Calculated properties

When the gas-phase ligand exchange Cu(P(CH3)3)(acac) + SiH2Cl2 → Cu(P(CH3)3)Cl + SiH2ClOC(CH3)(CHC(CH3)(O)) (acac: acetylacetonate) is calculated with r2SCAN-D4//ωB97X-D3(BJ) (remark: not checked against measurements), the enthalpy barrier at 298 K with respect to the free reactants on the singlet potential energy surface is 13.8 kJ mol⁻¹.
When TiSi$_2$ (P6$_2$22, hexagonal) (C40 structure, (0001)[$\bar{1}$2$\bar{1}$0] shear, all other stress components relaxed) is calculated with r2SCAN, the ε$_⊥$ (normal to the slip plane) at shear strain γ = 1.4% is 0.0 %, the ε$_⊥$ (normal to the slip plane) at shear strain γ = 3.5% is 0.0 %, the ε$_⊥$ (normal to the slip plane) at shear strain γ = 7% is 0.0 %, the ε$_⊥$ (normal to the slip plane) at shear strain γ = 10.5% is -0.1 %, the ε$_⊥$ (normal to the slip plane) at shear strain γ = 14% is -0.3 % and the ε$_⊥$ (normal to the slip plane) at shear strain γ = 17.5% is -0.6 %.
When gaseous AlMe2(OiPr) (name: isopropoxodimethylaluminium (DMAI)) is calculated with binary-encounter-Bethe (BEB) theory on G0W0 levels//ωB97X-D3(BJ) (remark: not checked against measurements), the total electron-impact ionization cross section Q$_{ion}$(100 eV) is 19.5 Å², the total electron-impact ionization cross section Q$_{ion}$(200 eV) is 15.3 Å², the total electron-impact ionization cross section Q$_{ion}$(500 eV) is 8.91 Å² and the total electron-impact ionization cross section Q$_{ion}$(1000 eV) is 5.38 Å².
When aqueous HF–H$_3$PO$_4$ etching of the Si-O bond of Si(OH)$_2$-O in the ring cluster Si(OH)$_2$O(SiH$_2$O)$_2$ (model of strained SiO$_2$) (reactants plus 3 explicit H2O, preformed etchant complex conc. 1 M, associative mechanism) is calculated with r2SCAN-D4/SMD//B3LYP-D4 (remark: this method missed its lab check), the effective activation Gibbs energy at 25 °C (maximum rise above the lowest preceding minimum, reactants included) is 45.9 kJ mol⁻¹ and the log10 k (Eyring, per bond, k in s⁻¹, 25 °C, 1 M preassociated etchant) is 4.7.
When the C$_{\mathrm{O}}$–Ca$_{\mathrm{Hf}}$ pair in monoclinic HfO$_2$ (charge 0, spin 1, on the O site with 3 Hf at a mean 2.08 Å, about C1 symmetry, nucleus: Hf with 6 O at 2.10 to 2.17 Å and 1 C at 2.34 Å, 2.34 Å from the atom with the most spin) is calculated with HSE06, the spin density integrated over the atom's Voronoi cell is 0.083 electrons, the N$_s$↑ − N$_s$↓ in the atom's PAW sphere is 0.003 electrons, the local p-channel spin population (PAW-sphere projection) is 0.006 electrons and the d-orbital spin population in the atom's PAW sphere is 0.059 electrons.
We ran LDA on r2SCAN+rVV10 geometries on an unsupported (0001) nanosheet of 7 cation layers taken from the wurtzite polymorph of AlN (P6_3mc) (p(2×2), +P face capped with 3 OH⁻ and −P face with 3 H⁺, 1 Ga on Al sites per 33 Å², dopants in the top cation layer of the −P face) (remark: the same calculation in r2SCAN+rVV10 missed its lab check) and found that its Ga dopant segregation energy referenced to the mid-film position, negative for favorable segregation is -0.082 eV per Ga.
When Si$_2$Cl$_6$* dissociation to 2 SiCl$_3$* on the Si termination of NbSi$_2$(10$\bar{1}$2), precovered with 13.7 Si per nm² (periodic surface cell of 1.53 square nanometres) is calculated with rev-vdW-DF2 (remark: this method missed its lab check on clean surfaces' barriers; the layer has a lower arrangement that the search missed; DFT didn't follow the whole path), the barrier height from the adsorbed reactant to the transition state is 0.64 eV and the E$_{TS}$ − E(gas-phase reactant) is 0.03 eV.
When tin interfacial diffusion at the coincidence-lattice interface of Mo(110) against Ti-terminated TiN(111) (14:13 supercell match, relative rotation 0.8°, with the strain (0.2% and -2.7%) applied to TiN) is calculated with PBEsol (remark: the same calculation in r2SCAN missed its lab check; an idealized interface), the Q = E$_f$ + E$_m$ along [$\bar{1}$11] (E$_f$ = 0 if no defect must form) is 3.88 eV, the Q = E$_f$ + E$_m$ along [1$\bar{1}$2] (E$_f$ = 0 if no defect must form) is 3.88 eV, the minimum activation energy over directions, referenced to bulk diffusion is -0.11 eV and the activation energy in the easiest direction minus the bulk value, plus the segregation energy is -0.86 eV.
We ran RPBE on In_6 adsorbed on the (2×1) O/W(110) surface with 0.50 ML O in triply coordinated sites (adsorbed without reacting with the surface) (remark: the same calculation in r2SCAN+rVV10 missed its lab check; a larger cell may hold a lower, longer shape; the flat form isn't level) and found that its heaped or upright minus flat-lying energy difference is 0.16 eV.
We ran r2SCAN ΔSCF on r2SCAN+rVV10 geometries on a C atom (bonded to O and 2 C, and to Ru of the surface; C-O 1.30 Å, C-C 1.46 to 1.49 Å, C-surface Ru 2.48 Å) of intact adsorbed Ru(acac)3 on pristine ruthenium (0001) substrate (surface coverage 0.63 nm⁻²) (remark: its lab check passed, but had no case like this; partly dissociated, with a bond stretched by over 18%) and found that its BE(C 1s) relative to the Fermi edge with single-line experimental calibration is 285.98 eV.
We ran r2SCAN-D4/SMD//B3LYP-D4 on the aqueous oxidation of the Si-Ge bond of Si(OH)2-Ge on an edge of a ten-atom cage cut from silicon and capped with H, as on a (100) face, with Si elsewhere (a cluster model of SiGe) by H2O2 (3 further explicit waters, etchant at 1 mol/L, multistep oxidation) (remark: this method missed its lab check; ωB97M-V's barriers for Ge and SiGe are far above those from measured etch rates) and found that its effective activation Gibbs energy at 25 °C (maximum rise above the lowest preceding minimum, reactants included) is 51.5 kJ mol⁻¹ and its base-10 logarithm of the per-bond Eyring rate in s⁻¹ at 25 °C and an etchant concentration of 1 mol L⁻¹ is 3.8.
We ran HISS on the Ga$_{\mathrm{Si}}$–Fe$_{\mathrm{i}}$ pair in diamond cubic Si (Fd$\bar{3}$m, cubic) (M$_{tot}$ = 4 μ_B at q = +1, M$_{tot}$ = 3 μ_B at q = 0) (remark: such values missed their lab check) and found that its vertical optical emission energy, conduction band to defect, charge +1 before capture is 0.98 eV, its E$_{abs}$ for electron photoemission to the conduction band from q = 0 (vertical) is 1.16 eV, its vertical optical emission energy, defect to valence band, charge 0 before capture is 0.26 eV and its vertical optical transition energy for hole ionization at q = +1 is 0.44 eV.
We ran r2SCAN on r2SCAN+rVV10 geometries on a C atom (bonded to H and 2 C, and to 2 Mo of the surface) of intact adsorbed Mo(C6H6)2 on pristine molybdenum (110) substrate (surface coverage 0.89 nm⁻²) (remark: partly dissociated, with a bond stretched by over 18%) and found that its initial-state Bader charge of C (no core hole) is -0.37 e, its Bader charge of C with the core hole (hole charge included) is -1.17 e and its Bader electrons gained by the adsorbate upon core-hole creation (overestimates the charge transfer) is 0.85.
We ran HSE06 on r2SCAN geometries on an O atom (bonded to 3 In and 2 Zn; to 3 In and 1 Zn without the defect; 3.93 Å from the defect) at an O vacancy (charge +2; the missing O was bonded to 2 In and 2 Zn; nearest metals Zn at 2.0 Å, In at 2.2 Å, Zn at 2.3 Å, In at 2.4 Å and In at 3.6 Å) in non-crystalline In-Zn oxide of metal composition In:Zn = 2:1 (remark: such values missed their lab check; a learned potential made the glass; includes a lasting rearrangement of the glass) and found that its ¹⁷O quadrupolar coupling constant C_Q is -1.83 MHz.
When the (110) surface of HfSi2 (Cmcm) (C49 structure, axes c < a < b, 17.7 Å slab, cut between atomic planes 0.70 Å apart, with Si outermost on both sides, reconstructed in a cell of 3.64 × 15.05 Å, on one of the slab's two faces, for the Si atom 0.49 Å below the outermost atom) is calculated with r2SCAN (remark: r2SCAN probably overstates the clean faces' magnetism; may depend on the slab's thickness; the slab may have begun to change phase, so it may depend on the thickness), the Bader charge is -0.87 e, the minimum Si-Si distance is 2.358 angstrom and the local magnetic moment is 0.00 μB.
We ran CCSD(T)//ωB97X-D3(BJ) on the gas-phase dissociative electron attachment e⁻ + Si(CH2tBu)F3 → SiF3⁻ + CH2tBu (remark: not checked against measurements) and found that its 0 K thermochemical threshold energy is 1.87 eV.
When gaseous CoCp(C4H6) (name: (butadiene)(cyclopentadienyl)cobalt) is calculated with binary-encounter-Bethe (BEB) theory on Hartree-Fock orbitals with an ωB97M-V threshold (remark: not checked against measurements; its ionization threshold is unsure), the ⟨σ$_{ion}$ v⟩ for Maxwellian electrons at kT_e = 2 eV is 1.5e-15 m³/s, the ⟨σ$_{ion}$ v⟩ for Maxwellian electrons at kT_e = 3 eV is 8e-15 m³/s, the ⟨σ$_{ion}$ v⟩ for Maxwellian electrons at kT_e = 5 eV is 3.9e-14 m³/s and the ⟨σ$_{ion}$ v⟩ for Maxwellian electrons at kT_e = 10 eV is 1.7e-13 m³/s.
We ran binary-encounter-Bethe (BEB) theory on G0W0 levels//ωB97X-D3(BJ) on gaseous Ru(O2CH)3 (name: tris(formato)ruthenium) (remark: not checked against measurements) and found that its ⟨σ$_{ion}$ v⟩ for Maxwellian electrons at kT_e = 2 eV is 3.4e-16 m³/s, its ⟨σ$_{ion}$ v⟩ for Maxwellian electrons at kT_e = 3 eV is 3.1e-15 m³/s, its ⟨σ$_{ion}$ v⟩ for Maxwellian electrons at kT_e = 5 eV is 2.2e-14 m³/s and its ⟨σ$_{ion}$ v⟩ for Maxwellian electrons at kT_e = 10 eV is 1.2e-13 m³/s.
We ran PBEsol ΔSCF on r2SCAN+rVV10 geometries on an O atom (in a molecule with no bond to the surface; bonded to C; one of 6 alike) of intact adsorbed dicobalt hexacarbonyl tert-butylacetylene on β-Si$_3$N$_4$(0001) (6.0 NH$_2$/nm², 6.0 NH/nm²) (surface coverage 0.67 nm⁻²) (remark: not checked against measurements; less sure, as electrons probably drifted into a level that the hole pulls down) and found that its core-level O 1s binding-energy shift (relative to O bonded to C in gaseous CCTBA) is -1.04 eV.
When a Ga atom (bonded to 4 O at 1.80 to 1.90 Å) in amorphous mixed oxide of indium, gallium and zinc in the atomic proportions 2:3:1 (defect-free, melt-quenched sample 8) is calculated with HSE06 on r2SCAN geometries (remark: such values missed their lab check; a learned potential made the glass; the sign means little, as η is near 1), the gallium-71 quadrupolar coupling C_Q is 14.4 MHz.
We ran ωB97M-V/C-PCM//B3LYP-D4 on the aqueous oxidation of the Si-P bond of SiH2(OH)-PH2 (a cluster model of phosphorus-doped silicon) by H2O2 with HCl (3 extra explicit H2O, preassociated etchant at 1 mol/L, multistep oxidation) (remark: this method missed its lab check) and found that its effective activation Gibbs energy at 25 °C (maximum rise above the lowest preceding minimum, reactants included) is 98.6 kJ mol⁻¹ and its log10 k (Eyring, per bond, k in s⁻¹, 25 °C, 1 M preassociated etchant) is -4.5.
When an Al atom (in CH4AlO; bonded to O and C, and to 2 O of the surface) of the adsorbed product of the step O-AlMe2* + H2O → O-AlMe(OH)* + CH4 (earlier: AlMe3 monomer binds at O-H and loses Me as CH4) on hydroxyl-terminated hexagonal La$_2$O$_3$(0001) with a surface OH density of 10.0 nm⁻² (surface coverage 0.83 nm⁻²) is calculated with r2SCAN ΔSCF on r2SCAN+rVV10 geometries (remark: not checked against measurements; one of several forms of this termination; the surface is metastable, as it has a lower form; the product may have lower forms), the initial-state term of the Al 2p3/2 BE shift, ref. Al bonded to 3 C in gaseous AlMe3 is -1.20 eV.
When the reaction CH3* → CH2* + H* (decomposition of an adsorbed fragment; the group's H moves to a surface As atom that is bonded to its site, and its C atom bonds to a surface In atom that is two bonds from its site) at two bonded surface atoms (In-CH3 and As-H) on otherwise adsorbate-free InAs(110) surface (1.57 nm² simulation cell) is calculated with rev-vdW-DF2//r2SCAN+rVV10 (remark: r2SCAN+rVV10 missed its lab check on barriers), the ΔE‡ is 3.14 eV and the activation energy of the reverse reaction is 1.37 eV.
When the B$_{\mathrm{C}}$–V$_{\mathrm{C}}$ pair in diamond (C) (M$_{tot}$ = 2 μ_B at q = -1, M$_{tot}$ = 1 μ_B at q = -2) is calculated with r2SCAN (remark: the pair isn't bound at some charges; this method missed its lab check), the (-2/-1) level relative to the valence band maximum is 3.77 eV and the (-2/-1) level's depth below the conduction band minimum is 0.59 eV.